crystal, space group, method, remark, E − E_fluorite [meV atom⁻¹]
rutile HfO₂, P4₂/mnm, r²SCAN, doubtful, -46.72
anatase-type ZrO₂, I4₁/amd, AM05, doubtful: it includes the strain energy of another functional's geometry, -28.62
PbCl2-type ThO₂, -, LDA, -, 135.9